{"compound": "alpha-cristobalite SiO2 (101) surface carrying 4.9 × 10¹⁴ single silanols/cm²", "system": "band of the O-H stretch of OH bonded to Si (2 modes per cell) at the reacting site before the step O-H* + SiH2I2 → O-SiH2I* + HI, lateral cell size 1.6 nm²", "method": "PBEsol", "bond length averaged over the stretching bonds [Å]": 0.979}
{"compound": "InP:Ge (F-43m, [Ge] = 1.2×10²¹ cm⁻³, 6.25% of the In sublattice)", "system": "periodic doping, neutral charge state, lattice vectors held at pristine r2SCAN+rVV10 values, SOC off", "method": "r²SCAN", "remark": "not checked against measurements; its carriers are neither clearly free nor bound", "supercell magnetic moment per dopant atom [μ_B]": 0.15, "spin magnetic moment at the Ge site [μ_B]": 0.02, "contribution of Ge's neighbours to the magnetic moment [μ_B]": 0.04}
{"compound": "HfN (hafnium nitride)", "space_group": "Fm-3m", "system": "oxygen atoms randomly occupying nitrogen lattice sites, N-site fraction 6%, overall site fraction 2.9/100", "method": "PBEsol", "density of states at the Fermi level [states/(eV atom)]": 0.29}
{"compound": "clean NiAl(110) slab", "system": "Zn atom (bonded to 2 C, and to 2 Al of the surface) of intact adsorbed ZnMe2, adsorbed at an areal density of 1.08/nm²", "method": "r2SCAN on r2SCAN+rVV10 geometries", "remark": "at best metastable, as a reacted form is lower", "ground-state QTAIM charge of Zn [e]": 0.53, "final-state Bader charge of Zn, including the core-hole charge [e]": 0.79, "Bader electrons gained by the adsorbate upon core-hole creation (overestimates the charge transfer)": 0.75}
{"compound": "reaction Ti(CH3CH(CH3)O)3(NH2)* → Ti(CH3CH(CH3)O)2(NH2)* + CH3CH(CH3)O* on N/Ti-terminated TiN(100)", "method": "RPBE//rev-vdW-DF2", "E_TS − E_IS, with the adsorbed reactant as initial state [eV]": 1.61}
{"compound": "Ca3Al2Si2", "space_group": "Immm", "system": "r2SCAN structure, axes a < b < c", "method": "LAK + Boltzmann transport with a constant mean free path", "remark": "the same calculation in r2SCAN missed its lab check; so anisotropic that a polycrystal's value can lie far from the mean", "1/(e·abs(mean R_H)) at 295 K [×10²² cm⁻³]": 2.64, "ratio of Hall mobility to mean free path (in nm) at 295 K [cm²/Vs]": 0.625}
{"compound": "dimerized Si(100)-(2×1) with one terminal Si-H bond per dimer atom", "system": "etch step (*Si)2(*SiH)Si(CH3) + H2O(g) → (*Si)2Si(CH3)(OH) + *SiH2 (H2O breaking the Si-Si dimer bond), periodic slab with a lateral area of 1.18 nm²", "method": "transition-state theory on HSE06-D3(BJ)//r2SCAN+rVV10 with a ωB97M-V cluster correction", "remark": "r2SCAN+rVV10 missed its lab check on barriers", "log10 of the rate of passage through the TS in s⁻¹ per free site from the gas-phase reactant at 1 Torr and 25 °C": -22.2, "log10 of the rate of passage through the TS in s⁻¹ per free site from the gas-phase reactant at 1 Torr and 250 °C": -11.8, "log10 of the rate of passage through the TS in s⁻¹ per free site from the gas-phase reactant at 1 Torr and 600 °C": -6.2, "log₁₀ of the surface reaction rate constant k (s⁻¹) from the adsorbed state at 25 °C": -15.9, "log₁₀ of the surface reaction rate constant k (s⁻¹) from the adsorbed state at 250 °C": -4.7}
{"compound": "model native oxide of Mo: a-MoO3, 4.1 OH nm⁻²", "system": "reaction C3H9Si* + H2 → C3H10Si + H* at a full inhibitor layer of (dimethylamino)trimethylsilane (bound by SiMe3(NMe2) + H* → SiC3H9* + C2H7N; 2.7 per nm²), 1.46 nm² surface unit cell, gas-phase pressure of 10 Pa", "method": "transition-state theory on HSE06-D3(BJ)//r2SCAN+rVV10", "remark": "r2SCAN+rVV10 missed its lab check on layers' densities and losses; one patch of a glass that a learned potential made; with estimated vibrations", "log10 of the rate constant from the adsorbed state in s⁻¹ at 250 °C": -11.3}
{"compound": "antifluorite Ir2P", "system": "Fuchs–Sondheimer p = 0, no grain-boundary scattering, averaged over orientations", "method": "r2SCAN + SOC + a Boltzmann size-effect model", "remark": "not checked against measurements; its bulk resistivity comes from a calculation that missed its lab check; the lattice has imaginary phonons at 295 K in one or more functionals", "295 K resistivity of a square nanowire, 5 nm × 5 nm cross-section [μΩ cm]": 23.3, "295 K resistivity of a square nanowire, 10 nm × 10 nm cross-section [μΩ cm]": 14.2, "295 K resistivity of a square nanowire, 20 nm × 20 nm cross-section [μΩ cm]": 9.47, "295 K resistivity of a square nanowire, 50 nm × 50 nm cross-section [μΩ cm]": 6.64}
{"compound": "amorphous In-Zn oxide (In:Zn = 1:1)", "system": "90 O atoms, defect-free, quenched sample 2", "method": "r2SCAN with semicore states", "remark": "such values missed their lab check; a learned potential made the glass", "¹⁷O C_Q magnitude averaged over all sites [MHz]": 2.66, "mean oxygen-17 quadrupolar coupling magnitude C_Q for the 15 atoms with 3 metal nearest neighbours [MHz]": 4.56, "mean oxygen-17 quadrupolar coupling magnitude C_Q for the 75 atoms with 4 metal nearest neighbours [MHz]": 2.28}
{"compound": "the reaction CH2C(O)CHC(CH)O* → CH2C(O)CHC(C)O* + H* on Co(0001)", "method": "rev-vdW-DF2", "remark": "not checked against measurements", "ΔE_rxn (species adsorbed separately) [eV]": 0.07}
{"compound": "the gas-phase reaction Ga(tBu)Cl2 → GaCl2 + tBu", "method": "a collision-limit estimate on r2SCAN-D4//PBE0-D3(BJ)", "remark": "not checked against measurements", "log10 of an upper bound on the high-pressure rate constant in s⁻¹ at 200 °C": -7.1, "log10 of an upper bound on the high-pressure rate constant in s⁻¹ at 300 °C": -2.4, "log10 of an upper bound on the high-pressure rate constant in s⁻¹ at 400 °C": 0.8}
{"compound": "Si vacancy near the SiO2/4H-SiC(0001) and (000-1) interfaces", "system": "SiC side of interface 2 between C-face 4H-SiC(000-1) and SiO2, depth 1.3 Å, site with bonds to 4 C", "method": "HSE06", "remark": "one site in one model; one charge is only metastable; the defect moves or rebonds away from this site; this method missed its lab check", "vertical -1 → -2 trap level referenced to the VBM of 4H-SiC [eV]": 3.98, "relaxation energy after the vertical transition from charge -1 to -2 [eV]": 0.49, "vertical -2 → -1 trap level referenced to the VBM of 4H-SiC [eV]": 2.56, "relaxation energy after the vertical transition from charge -2 to -1 [eV]": 0.94, "configuration coordinate displacement ΔQ for the -1/-2 transition [amu^½ Å]": 1.5}
{"compound": "SiN:H (amorphous, H content 20 at.%, model Si44N62H26)", "system": "reaction Si-N + HBr → Si-Br + H-N of one molecule with one Si-N bond, at one 1.79 Å bond picked for a low product and as typical, with the attacked Si bonded to 1 H and 3 N, and the leaving N to 1 H and 2 Si at angles of 109° and 136° to the bond", "method": "PBE0-D3(BJ) on r2SCAN+rVV10 geometries", "remark": "the same calculation in r2SCAN+rVV10 missed its lab check on reaction energies; the glass is a bond-switching model; the molecule falls apart with no barrier; includes a lasting rearrangement of the glass", "product-state energy with the free molecule plus empty glass as the zero of energy (negative = more stable) [eV]": -1.52}
{"compound": "HfF4(100) carrying one additional HfF4 formula unit", "system": "reaction Hf(CH3)* + 3 F* → HfF3(CH3)(g) at the added Hf atom (originally bonded to 6 F), lateral cell area of 1.52 nm²", "method": "RPBE//r2SCAN+rVV10", "remark": "not checked against measurements", "energy change on desorption of the etch product [eV]": -0.28}
{"compound": "amorphous Si3N4 with NH2 and NH surface densities of 4.3 and 4.3 nm⁻²", "system": "etch step (*N)3Si(NH2) + HF(g) → (*N)3SiF + NH3(g) (HF replacing NH2), initial d(Si-N) = 1.72, 1.75, 1.77, 1.77 Å at the reacting Si, 1.72 Å bond broken, cell area 1.16 nm²", "method": "transition-state theory on rev-vdW-DF2//r2SCAN+rVV10", "remark": "r2SCAN+rVV10 missed its lab check on barriers; its edge-sharing tetrahedra may be unusually reactive; one patch of a glass that a learned potential made; one site of one small amorphous model; the surface is metastable, as it has a lower form", "log10 of the rate of passage through the TS in s⁻¹ per free site from the gas-phase reactant at 1 Torr and 250 °C": 1.0, "log10 of the rate of passage through the TS in s⁻¹ per free site from the gas-phase reactant at 1 Torr and 600 °C": 1.4, "log₁₀ of the surface reaction rate constant k (s⁻¹) from the adsorbed state at 25 °C": -5.2, "log₁₀ of the surface reaction rate constant k (s⁻¹) from the adsorbed state at 250 °C": 2.3, "log₁₀ of the surface reaction rate constant k (s⁻¹) from the adsorbed state at 600 °C": 6.2}
{"compound": "Al(CH3)Br2 adsorbed on Al-terminated γ-TiAl(110)", "method": "rev-vdW-DF2", "remark": "some starts fell apart, so it may be short-lived", "ΔZPE_ads [eV]": 0, "net Bader charge of the adsorbate [e]": -1.05, "ΔΦ (after minus before adsorption) at one adsorbate per 1.37 nm² [eV]": 0.44, "ω_max of the adsorbate (harmonic) [cm⁻¹]": 3008}
{"compound": "intermetallic Mo3Al", "space_group": "Pm-3n", "system": "atomic site-swapping disorder, chemical long-range order 0.89 on a scale from 0 for random to 1 for ordered", "method": "PBEsol", "atomic RMSD from ideal lattice sites [Å]": 0.02, "largest principal strain against the perfect crystal at equal volume (in any cell, uncertain by up to 2 points) [%]": 0.1}
{"compound": "first transition state in the aqueous cleavage of the Si-F bond of Si(OH)3-F by OH⁻", "system": "3 further explicit waters, etchant at 1 mol/L, associative path; at this point: Si-O forms and 2 H transfers", "method": "ωB97M-V/SMD//B3LYP-D4", "Wiberg bond index (WBI) for the Si-F bond to the departing group": 0.53, "IAO charge on the central Si atom [e]": 1.93, "net atomic charge of the leaving F from IAO population analysis [e]": -0.65, "Si-O Wiberg bond order (forming bond)": 0.28}
{"compound": "clean w-ZnO(10-10)", "system": "reaction Zn(SCH3)* + CH3SH(g) → Zn(SCH3)2* + H* (on O) at a top Zn atom (originally bonded to 3 O), lateral cell area of 1.34 nm²", "method": "ωB97M-V//r2SCAN+rVV10", "remark": "not checked against measurements; a state may be metastable", "reaction energy of the ligand's uptake [eV]": -1.84}
{"compound": "gaseous Si(OMe)⁻", "system": "anion of: methoxosilicon", "method": "ωB97M-V//ωB97X-D3(BJ)", "spin multiplicity of the lowest electronic state": 3}
{"compound": "4H-SiC", "system": "Ir incorporated on the C sublattice (Ir_{C}), at the 2a Wyckoff position with 4 Si nearest neighbours, average distance 1.89 Å", "method": "HSE06", "maximum stable charge state [e]": 1, "lowest stable charge state q [e]": -1}
{"compound": "Yb-doped wurtzite AlN with Yb on 4.17% of cation sites", "system": "zero pressure, one Al46Yb2N48 SQS, single-domain state", "method": "r2SCAN+rVV10", "clamped-ion contribution to the piezoelectric constant e33 [C/m2]": -0.45, "e33, ionic part [C/m2]": 2.03, "clamped-ion elastic modulus C33 [GPa]": 457}
{"compound": "peroxy linkage formed by self-trapped holes (charge state +2) in an amorphous oxide of In and Ga in the atomic ratio 1:1", "system": "on atoms within a few Å of an O site at the top of the valence band, originally bonded to In at 2.00 Å, In at 2.04 Å", "method": "DD-PBE0", "remark": "a learned potential made the glass; not checked against measurements, and a related check on crystals missed; one site in one model; includes a lasting rearrangement of the glass", "E_c − ε(2+/0) [eV]": 1.92, "ε(2+/0) − E_v [eV]": 1.53}
{"compound": "reaction acac* → CH3C(CH)O* + CH3CO* on Mo(110)", "system": "acac: acetylacetonate", "method": "RPBE//rev-vdW-DF2", "E_TS − E_IS, with the adsorbed reactant as initial state [eV]": 0.41}
{"compound": "gaseous CBrI2", "system": "name: bromodiiodomethyl radical", "method": "ωB97M-V//ωB97X-D3(BJ)", "C(2p) character of the hole left by vertical ionisation [%]": 49, "I(5p) character of the hole left by vertical ionisation [%]": 32, "Br(4p) character of the hole left by vertical ionisation [%]": 14, "root-mean-square (RMS) radius of the orbital from which the electron is removed in vertical ionization [Å]": 2.0}
{"compound": "Br⁻ formation from gaseous TaCl3Br2 by electron-induced ion-pair dissociation, leaving TaCl3Br⁺", "method": "ωB97M-V//ωB97X-D3(BJ)", "remark": "not checked against measurements", "E_th (thermochemical, 0 K) [eV]": 6.69}
{"compound": "D022 TaNi3", "space_group": "I4/mmm", "system": "(100) top surface, current in that plane and perpendicular to [010], single crystal with fully diffuse surfaces", "method": "r2SCAN + a Boltzmann size-effect model", "remark": "not checked against measurements; its bulk resistivity comes from a calculation that missed its lab check", "295 K resistivity of a square nanowire, 5 nm × 5 nm cross-section [μΩ cm]": 45.2, "295 K resistivity of a square nanowire, 10 nm × 10 nm cross-section [μΩ cm]": 28.0, "295 K resistivity of a square nanowire, 20 nm × 20 nm cross-section [μΩ cm]": 19.3}
{"compound": "reaction RuF2(CO)4(g) + e⁻ → RuF(CO)4⁻(g) + F(g)", "method": "PBE0-D3(BJ)//ωB97X-D3(BJ)", "remark": "not checked against measurements", "E_th (thermochemical, 0 K) [eV]": 1.12}
{"compound": "O-vacancy defect near the interface of an amorphous SiO2 film on amorphous InGaZnO4", "system": "5.9 Å into the amorphous SiO2 from interface 2, total charge 0, reaction: Si-Si + HF → Si-F + H-Si", "method": "RPBE", "remark": "one path at one site in one model; may include a change elsewhere in the stack; the reactants have a lower arrangement; not checked against measurements", "barrier for the forward reaction [eV]": 1.73, "energy change of the reaction (products minus reactants) [eV]": 0.11}
{"compound": "bare W(110)", "system": "tetrakis(tert-butoxo)hafnium adsorbed on a full inhibitor layer of acetic acid (bound by AcOH → C2H3O2* + ½ H2; 7.4 per nm²), 1.48 nm² cell", "method": "rev-vdW-DF2//r2SCAN+rVV10", "remark": "not checked against measurements", "adsorption energy for molecular (undissociated) adsorption, negative if favorable [eV]": -0.62}
{"compound": "rutile TiO2 with 1 Ti replaced by Al and 1 interstitial hydrogen in a supercell of 8 formula units", "system": "pseudomorphic (110) film on RuO2, lowest-energy arrangement identified, space group P1, parent rutile axes, a ≤ b", "method": "LDA", "remark": "the same calculation in r2SCAN+rVV10 missed its lab check; the cell is polar, so this may be a frozen ferroelectric's response; r2SCAN+rVV10 missed a lab check of how strain shifts anatase's soft mode; undoped rutile TiO2 comes out much too soft", "ω_soft (E ∥ a) [cm⁻¹]": 58, "soft-mode frequency along the b axis [cm⁻¹]": 58, "c-axis soft-mode frequency [cm⁻¹]": 58, "soft-mode fraction of the ionic dielectric constant along a": 0.12, "fractional soft-mode contribution to ε_ion along b": 0.15, "ratio of the soft-mode dielectric strength to the ionic permittivity along c": 0.20}